- O-site vacancy in an amorphous InGaZnO4 model cooled at 270 K/ps, sample #3 (168 atoms), Fermi level at the CBM, relative to ½O2: DD-PBE0 (remark: a learned potential made the glass; not checked against measurements; corrected for the glass's own relaxation) ΔE_f(min) + ΔE_m(long-range) for charge state +2 4.51 eV